First-principles data

Task: estimate the HSE06 ΔSCF on r²SCAN geometries result for an O atom (neighbours Ga at 1.91 Å (which has 4 O), Zn at 2.09 Å (5 O), Zn at 2.12 Å (4 O), In at 2.17 Å (5 O); 2.63 Å from the defect) at an O vacancy holding one H (charge +1; as H on metal; the missing O was bonded to 2 In and 2 Zn; nearest metals In at 2.0 Å, Zn at 2.2 Å, Zn at 2.2 Å, In at 2.6 Å and Zn at 3.2 Å) in non-crystalline InGaZnO4 (remark: not checked against measurements; a learned potential made the glass; without the cell's charged background, about 0.2 eV higher per unit of positive charge).
Answer: core-level O 1s binding-energy shift (relative to its element's mean in the defect-free film) 0.45 eV